Simulation summary

Within r²SCAN, La2FeCuC (space group P4/mmm) is found to have an average Bader volume of La of 23.2 Å3, an average Bader volume of Fe of 18.4 Å3, an average Bader volume of Cu of 26.5 Å3 and an average Bader volume of C of 14.2 Å3.